Relaxed structures from a DFT study of atomic H adsorbed on Si-terminated tetragonal WSi2(112) precovered with 9.6 H per nm²

They can include metastable forms and reference structures, such as a clean host or a free molecule. Learned potentials proposed many of the starting structures, and made any amorphous part.

A slab (H13Si60W24), relaxed in rev-vdW-DF2 with the first 48 atoms held:
97
Lattice="12.8777 0 0 -3.2607 9.6582 0 0 0 22.5" pbc="T T F"
Si 3.079 3.092 6
Si 9.518 3.092 6
Si -0.154 6.311 6
Si 6.285 6.311 6
Si 3.051 9.531 6
Si 9.49 9.531 6
Si 5.51 2.3 6.67
Si 11.949 2.3 6.67
Si 2.276 5.519 6.67
Si 8.715 5.519 6.67
Si -0.957 8.739 6.67
Si 5.482 8.739 6.67
W 1.479 1.485 7.322
W 7.918 1.485 7.322
W 4.685 4.705 7.322
W 11.124 4.705 7.322
W 1.451 7.924 7.322
W 7.89 7.924 7.322
Si 3.887 0.671 7.973
Si 10.326 0.671 7.973
Si 0.654 3.89 7.973
Si 7.093 3.89 7.973
Si 3.86 7.109 7.973
Si 10.299 7.109 7.973
Si 3.085 3.098 8.643
Si 9.524 3.098 8.643
Si -0.148 6.317 8.643
Si 6.29 6.317 8.643
Si 3.057 9.537 8.643
Si 9.496 9.537 8.643
W 5.493 2.283 9.294
W 11.932 2.283 9.294
W 2.26 5.503 9.294
W 8.699 5.503 9.294
W -0.973 8.722 9.294
W 5.465 8.722 9.294
Si 1.462 1.468 9.946
Si 7.901 1.468 9.946
Si 4.668 4.688 9.946
Si 11.107 4.688 9.946
Si 1.435 7.907 9.946
Si 7.874 7.907 9.946
Si 3.893 0.676 10.616
Si 10.332 0.676 10.616
Si 0.66 3.896 10.616
Si 7.099 3.896 10.616
Si 3.866 7.115 10.616
Si 10.304 7.115 10.616
W 3.068 3.084 11.309
W 9.512 3.085 11.308
W -0.158 6.305 11.312
W 6.287 6.314 11.338
W 3.042 9.525 11.309
W 9.491 9.527 11.299
Si 5.505 2.279 11.89
Si 11.929 2.297 11.89
Si 2.265 5.505 11.88
Si 8.691 5.522 11.918
Si -0.975 8.735 11.882
Si 5.489 8.715 11.916
Si 7.89 1.483 12.746
Si 4.639 4.672 12.711
Si 1.441 7.909 12.741
Si 7.907 7.939 12.682
Si 1.47 1.462 12.756
Si 11.119 4.673 12.754
W 3.89 0.679 13.25
W 10.342 0.685 13.228
W 0.664 3.905 13.246
W 7.096 3.905 13.238
W 3.874 7.111 13.247
W 10.321 7.125 13.235
Si 9.527 3.01 13.892
Si 3.037 3.1 13.892
Si 6.176 6.201 13.917
Si -0.157 6.284 13.883
Si 2.971 9.543 13.89
Si 9.492 9.464 13.871
Si -0.653 2.083 14.518
Si 5.34 2.547 14.517
Si 9.034 5.261 14.514
Si 2.24 5.63 14.517
Si -0.78 8.621 14.518
Si 5.231 9.067 14.51
H 7.095 7.141 14.711
H 10.275 0.303 14.937
H 3.607 0.604 14.974
H 0.388 3.732 14.967
H 7.003 3.659 14.969
H 10.093 6.884 14.956
H 3.709 6.997 14.984
H 12.105 2.07 16.012
H 5.332 2.425 16.011
H 8.873 5.301 16.006
H 2.19 5.539 16.013
H -0.891 8.598 16.013
H 5.263 8.933 16.004

A slab (H13Si60W24), relaxed in rev-vdW-DF2 with the first 48 atoms held:
97
Lattice="12.8777 0 0 -3.2607 9.6582 0 0 0 22.5" pbc="T T F"
Si 3.079 3.092 6
Si 9.518 3.092 6
Si -0.154 6.311 6
Si 6.285 6.311 6
Si 3.051 9.531 6
Si 9.49 9.531 6
Si 5.51 2.3 6.67
Si 11.949 2.3 6.67
Si 2.276 5.519 6.67
Si 8.715 5.519 6.67
Si -0.957 8.739 6.67
Si 5.482 8.739 6.67
W 1.479 1.485 7.322
W 7.918 1.485 7.322
W 4.685 4.705 7.322
W 11.124 4.705 7.322
W 1.451 7.924 7.322
W 7.89 7.924 7.322
Si 3.887 0.671 7.973
Si 10.326 0.671 7.973
Si 0.654 3.89 7.973
Si 7.093 3.89 7.973
Si 3.86 7.109 7.973
Si 10.299 7.109 7.973
Si 3.085 3.098 8.643
Si 9.524 3.098 8.643
Si -0.148 6.317 8.643
Si 6.29 6.317 8.643
Si 3.057 9.537 8.643
Si 9.496 9.537 8.643
W 5.493 2.283 9.294
W 11.932 2.283 9.294
W 2.26 5.503 9.294
W 8.699 5.503 9.294
W -0.973 8.722 9.294
W 5.465 8.722 9.294
Si 1.462 1.468 9.946
Si 7.901 1.468 9.946
Si 4.668 4.688 9.946
Si 11.107 4.688 9.946
Si 1.435 7.907 9.946
Si 7.874 7.907 9.946
Si 3.893 0.676 10.616
Si 10.332 0.676 10.616
Si 0.66 3.896 10.616
Si 7.099 3.896 10.616
Si 3.866 7.115 10.616
Si 10.304 7.115 10.616
W 3.068 3.084 11.309
W 9.513 3.086 11.307
W -0.157 6.305 11.313
W 6.287 6.315 11.338
W 3.042 9.526 11.309
W 9.491 9.527 11.299
Si 5.505 2.279 11.89
Si 11.929 2.297 11.89
Si 2.267 5.503 11.88
Si 8.691 5.522 11.917
Si -0.974 8.736 11.881
Si 5.487 8.715 11.916
Si 7.888 1.483 12.748
Si 4.639 4.673 12.714
Si 1.441 7.911 12.741
Si 7.907 7.939 12.682
Si 1.47 1.462 12.756
Si 11.118 4.674 12.754
W 3.89 0.68 13.249
W 10.342 0.685 13.227
W 0.663 3.905 13.246
W 7.097 3.906 13.237
W 3.874 7.111 13.246
W 10.321 7.127 13.234
Si 9.526 3.01 13.892
Si 3.035 3.101 13.893
Si 6.177 6.202 13.917
Si -0.159 6.286 13.883
Si 2.97 9.543 13.891
Si 9.491 9.466 13.871
Si -0.655 2.086 14.517
Si 5.34 2.549 14.517
Si 9.035 5.262 14.513
Si 2.232 5.638 14.516
Si -0.787 8.63 14.517
Si 5.23 9.065 14.51
H 7.092 7.146 14.711
H 10.269 0.305 14.936
H 3.607 0.608 14.973
H 0.392 3.734 14.968
H 7.004 3.658 14.967
H 10.088 6.885 14.955
H 3.712 6.992 14.983
H 12.105 2.073 16.012
H 5.333 2.425 16.011
H 8.877 5.301 16.005
H 2.185 5.543 16.012
H -0.895 8.604 16.012
H 5.264 8.931 16.004

A slab (H13Si60W24), relaxed in rev-vdW-DF2 with the first 48 atoms held:
97
Lattice="12.8777 0 0 -3.2607 9.6582 0 0 0 22.5" pbc="T T F"
Si 3.079 3.092 6
Si 9.518 3.092 6
Si -0.154 6.311 6
Si 6.285 6.311 6
Si 3.051 9.531 6
Si 9.49 9.531 6
Si 5.51 2.3 6.67
Si 11.949 2.3 6.67
Si 2.276 5.519 6.67
Si 8.715 5.519 6.67
Si -0.957 8.739 6.67
Si 5.482 8.739 6.67
W 1.479 1.485 7.322
W 7.918 1.485 7.322
W 4.685 4.705 7.322
W 11.124 4.705 7.322
W 1.451 7.924 7.322
W 7.89 7.924 7.322
Si 3.887 0.671 7.973
Si 10.326 0.671 7.973
Si 0.654 3.89 7.973
Si 7.093 3.89 7.973
Si 3.86 7.109 7.973
Si 10.299 7.109 7.973
Si 3.085 3.098 8.643
Si 9.524 3.098 8.643
Si -0.148 6.317 8.643
Si 6.29 6.317 8.643
Si 3.057 9.537 8.643
Si 9.496 9.537 8.643
W 5.493 2.283 9.294
W 11.932 2.283 9.294
W 2.26 5.503 9.294
W 8.699 5.503 9.294
W -0.973 8.722 9.294
W 5.465 8.722 9.294
Si 1.462 1.468 9.946
Si 7.901 1.468 9.946
Si 4.668 4.688 9.946
Si 11.107 4.688 9.946
Si 1.435 7.907 9.946
Si 7.874 7.907 9.946
Si 3.893 0.676 10.616
Si 10.332 0.676 10.616
Si 0.66 3.896 10.616
Si 7.099 3.896 10.616
Si 3.866 7.115 10.616
Si 10.304 7.115 10.616
W 3.075 3.087 11.305
W 9.52 3.088 11.311
W -0.164 6.306 11.311
W 6.286 6.313 11.307
W 3.046 9.526 11.302
W 9.486 9.511 11.324
Si 5.501 2.296 11.89
Si 11.945 2.29 11.894
Si 2.264 5.514 11.893
Si 8.707 5.494 11.883
Si -0.966 8.735 11.894
Si 5.44 8.743 11.895
Si 7.833 7.944 12.632
Si 11.137 4.672 12.745
Si 1.461 7.912 12.747
Si 7.909 1.45 12.775
Si 1.492 1.473 12.77
Si 4.685 4.678 12.768
W 3.905 0.689 13.231
W 10.352 0.672 13.239
W 0.665 3.912 13.238
W 7.115 3.908 13.247
W 3.862 7.124 13.233
W 10.276 7.128 13.29
Si 3.104 3.037 13.891
Si 9.535 2.974 13.882
Si 6.274 6.242 13.897
Si -0.118 6.263 13.885
Si 3.07 9.474 13.895
Si 9.551 9.537 13.899
H 8.673 7.237 14.096
Si -0.678 2.147 14.525
Si 5.768 2.113 14.511
Si 9.072 5.189 14.53
Si 2.554 5.319 14.517
Si 5.768 8.519 14.514
Si -0.664 8.551 14.522
H 3.802 0.416 14.96
H 10.263 0.381 14.964
H 0.585 3.638 14.968
H 7.016 3.656 14.976
H 3.783 6.854 14.962
H 10.49 6.874 14.995
H 5.634 2.123 16.004
H 12.042 2.159 16.016
H 2.416 5.329 16.011
H 8.957 5.302 16.02
H -0.81 8.564 16.014
H 5.604 8.552 16.004

A slab (H13Si60W24), relaxed in rev-vdW-DF2 with the first 48 atoms held:
97
Lattice="12.8777 0 0 -3.2607 9.6582 0 0 0 22.5" pbc="T T F"
Si 3.079 3.092 6
Si 9.518 3.092 6
Si -0.154 6.311 6
Si 6.285 6.311 6
Si 3.051 9.531 6
Si 9.49 9.531 6
Si 5.51 2.3 6.67
Si 11.949 2.3 6.67
Si 2.276 5.519 6.67
Si 8.715 5.519 6.67
Si -0.957 8.739 6.67
Si 5.482 8.739 6.67
W 1.479 1.485 7.322
W 7.918 1.485 7.322
W 4.685 4.705 7.322
W 11.124 4.705 7.322
W 1.451 7.924 7.322
W 7.89 7.924 7.322
Si 3.887 0.671 7.973
Si 10.326 0.671 7.973
Si 0.654 3.89 7.973
Si 7.093 3.89 7.973
Si 3.86 7.109 7.973
Si 10.299 7.109 7.973
Si 3.085 3.098 8.643
Si 9.524 3.098 8.643
Si -0.148 6.317 8.643
Si 6.29 6.317 8.643
Si 3.057 9.537 8.643
Si 9.496 9.537 8.643
W 5.493 2.283 9.294
W 11.932 2.283 9.294
W 2.26 5.503 9.294
W 8.699 5.503 9.294
W -0.973 8.722 9.294
W 5.465 8.722 9.294
Si 1.462 1.468 9.946
Si 7.901 1.468 9.946
Si 4.668 4.688 9.946
Si 11.107 4.688 9.946
Si 1.435 7.907 9.946
Si 7.874 7.907 9.946
Si 3.893 0.676 10.616
Si 10.332 0.676 10.616
Si 0.66 3.896 10.616
Si 7.099 3.896 10.616
Si 3.866 7.115 10.616
Si 10.304 7.115 10.616
W 3.08 3.09 11.291
W 9.507 3.078 11.251
W -0.143 6.32 11.274
W 6.283 6.309 11.29
W 3.054 9.531 11.291
W 9.492 9.526 11.285
Si 5.503 2.297 11.895
Si 11.916 2.317 11.889
Si 2.264 5.516 11.892
Si 8.734 5.483 11.882
Si -0.964 8.737 11.89
Si 5.471 8.741 11.888
Si 1.472 1.457 12.781
Si 7.952 1.49 12.767
Si 4.685 4.678 12.777
Si 1.452 7.899 12.775
Si 7.891 7.903 12.757
Si 11.009 4.561 13.013
W 3.907 0.692 13.227
W 10.357 0.684 13.213
W 0.663 3.909 13.224
W 7.117 3.921 13.227
W 3.88 7.127 13.23
W 10.311 7.125 13.221
Si -0.152 6.25 13.841
Si 3.094 3.038 13.878
Si 6.304 6.28 13.867
Si 3.085 9.482 13.87
Si 9.517 9.482 13.877
Si 9.451 2.958 14.233
Si -0.706 2.127 14.487
Si 5.792 2.101 14.508
Si 2.536 5.327 14.503
Si 8.847 5.457 14.473
Si -0.687 8.541 14.5
Si 5.732 8.586 14.502
H 10.203 0.451 14.941
H 6.902 3.672 14.947
H 3.795 0.421 14.955
H 0.564 3.638 14.951
H 3.75 6.864 14.957
H 10.214 6.892 14.951
H 9.316 2.843 15.738
H 5.663 2.106 16.002
H 12.041 2.151 15.982
H 2.399 5.342 15.996
H 8.784 5.422 15.973
H -0.82 8.55 15.993
H 5.6 8.589 15.995

A slab (H13Si60W24), relaxed in rev-vdW-DF2 with the first 48 atoms held:
97
Lattice="12.8777 0 0 -3.2607 9.6582 0 0 0 22.5" pbc="T T F"
Si 3.079 3.092 6
Si 9.518 3.092 6
Si -0.154 6.311 6
Si 6.285 6.311 6
Si 3.051 9.531 6
Si 9.49 9.531 6
Si 5.51 2.3 6.67
Si 11.949 2.3 6.67
Si 2.276 5.519 6.67
Si 8.715 5.519 6.67
Si -0.957 8.739 6.67
Si 5.482 8.739 6.67
W 1.479 1.485 7.322
W 7.918 1.485 7.322
W 4.685 4.705 7.322
W 11.124 4.705 7.322
W 1.451 7.924 7.322
W 7.89 7.924 7.322
Si 3.887 0.671 7.973
Si 10.326 0.671 7.973
Si 0.654 3.89 7.973
Si 7.093 3.89 7.973
Si 3.86 7.109 7.973
Si 10.299 7.109 7.973
Si 3.085 3.098 8.643
Si 9.524 3.098 8.643
Si -0.148 6.317 8.643
Si 6.29 6.317 8.643
Si 3.057 9.537 8.643
Si 9.496 9.537 8.643
W 5.493 2.283 9.294
W 11.932 2.283 9.294
W 2.26 5.503 9.294
W 8.699 5.503 9.294
W -0.973 8.722 9.294
W 5.465 8.722 9.294
Si 1.462 1.468 9.946
Si 7.901 1.468 9.946
Si 4.668 4.688 9.946
Si 11.107 4.688 9.946
Si 1.435 7.907 9.946
Si 7.874 7.907 9.946
Si 3.893 0.676 10.616
Si 10.332 0.676 10.616
Si 0.66 3.896 10.616
Si 7.099 3.896 10.616
Si 3.866 7.115 10.616
Si 10.304 7.115 10.616
W 3.08 3.087 11.285
W 9.52 3.092 11.291
W -0.166 6.297 11.251
W 6.286 6.31 11.291
W 3.063 9.54 11.274
W 9.489 9.529 11.29
Si 5.502 2.298 11.889
Si 11.937 2.302 11.888
Si 2.244 5.536 11.889
Si 8.709 5.516 11.895
Si -0.938 8.703 11.882
Si 5.469 8.736 11.892
Si 1.48 1.464 12.757
Si 7.919 1.46 12.775
Si 4.678 4.676 12.781
Si 11.157 4.709 12.767
Si 7.891 7.897 12.777
Si 1.336 7.781 13.013
W 3.9 0.687 13.222
W 10.347 0.688 13.23
W 0.685 3.903 13.213
W 7.112 3.912 13.227
W 3.869 7.128 13.224
W 10.322 7.14 13.227
Si 3.054 9.47 13.841
Si 3.105 3.043 13.877
Si 9.552 3.043 13.87
Si 6.299 6.258 13.877
Si 9.51 9.499 13.867
Si -0.221 6.177 14.234
Si -0.679 2.147 14.502
Si 5.779 2.103 14.5
Si 2.499 5.347 14.487
Si 8.997 5.32 14.508
Si 5.742 8.546 14.503
Si -0.826 8.677 14.473
H 0.531 3.669 14.94
H 10.106 6.891 14.947
H 10.217 0.425 14.957
H 3.803 0.453 14.952
H 7 3.641 14.954
H 3.77 6.856 14.951
H -0.356 6.062 15.739
H 5.646 2.111 15.993
H 12.067 2.149 15.996
H 8.867 5.325 16.002
H 2.369 5.37 15.982
H -0.889 8.642 15.973
H 5.605 8.56 15.996

A slab (H12Si60W24), relaxed in rev-vdW-DF2 with the first 48 atoms held:
96
Lattice="12.8777 0 0 -3.2607 9.6582 0 0 0 22.5" pbc="T T F"
Si 3.079 3.092 6
Si 9.518 3.092 6
Si -0.154 6.311 6
Si 6.285 6.311 6
Si 3.051 9.531 6
Si 9.49 9.531 6
Si 5.51 2.3 6.67
Si 11.949 2.3 6.67
Si 2.276 5.519 6.67
Si 8.715 5.519 6.67
Si -0.957 8.739 6.67
Si 5.482 8.739 6.67
W 1.479 1.485 7.322
W 7.918 1.485 7.322
W 4.685 4.705 7.322
W 11.124 4.705 7.322
W 1.451 7.924 7.322
W 7.89 7.924 7.322
Si 3.887 0.671 7.973
Si 10.326 0.671 7.973
Si 0.654 3.89 7.973
Si 7.093 3.89 7.973
Si 3.86 7.109 7.973
Si 10.299 7.109 7.973
Si 3.085 3.098 8.643
Si 9.524 3.098 8.643
Si -0.148 6.317 8.643
Si 6.29 6.317 8.643
Si 3.057 9.537 8.643
Si 9.496 9.537 8.643
W 5.493 2.283 9.294
W 11.932 2.283 9.294
W 2.26 5.503 9.294
W 8.699 5.503 9.294
W -0.973 8.722 9.294
W 5.465 8.722 9.294
Si 1.462 1.468 9.946
Si 7.901 1.468 9.946
Si 4.668 4.688 9.946
Si 11.107 4.688 9.946
Si 1.435 7.907 9.946
Si 7.874 7.907 9.946
Si 3.893 0.676 10.616
Si 10.332 0.676 10.616
Si 0.66 3.896 10.616
Si 7.099 3.896 10.616
Si 3.866 7.115 10.616
Si 10.304 7.115 10.616
W 3.069 3.077 11.299
W 9.518 3.091 11.3
W -0.167 6.306 11.3
W 6.306 6.301 11.31
W 3.037 9.547 11.291
W 9.494 9.53 11.293
Si 5.51 2.276 11.894
Si 11.932 2.299 11.895
Si 2.263 5.508 11.883
Si 8.688 5.528 11.923
Si -0.973 8.737 11.889
Si 5.498 8.716 11.912
Si 4.64 4.675 12.671
Si 1.448 7.899 12.722
Si 7.898 7.92 12.713
Si 1.477 1.464 12.764
Si 7.876 1.468 12.774
Si 11.125 4.677 12.756
W 3.873 7.117 13.131
W 3.897 0.679 13.245
W 10.341 0.68 13.224
W 0.676 3.916 13.249
W 7.093 3.911 13.239
W 10.329 7.127 13.228
Si 9.526 3.007 13.883
Si 3.05 3.114 13.887
Si 6.131 6.208 13.922
Si -0.133 6.278 13.878
Si 2.969 9.5 13.893
Si 9.493 9.461 13.867
Si -0.637 2.08 14.514
Si 5.354 2.531 14.515
Si 9.045 5.261 14.513
Si 2.341 5.65 14.53
H 7.216 7.207 14.462
Si -0.734 8.585 14.517
Si 5.228 9.013 14.504
H 10.277 0.281 14.929
H 10.106 6.87 14.949
H 3.59 0.597 14.965
H 0.405 3.714 14.968
H 7.014 3.66 14.968
H 12.115 2.068 16.008
H 5.35 2.402 16.008
H 8.889 5.303 16.005
H 2.226 5.535 16.029
H -0.863 8.578 16.011
H 5.262 8.917 16.002
